Computed values

HSE06 gives Y2LuAuZn2 (space group P-3m1) an E_f of -0.56 eV/atom.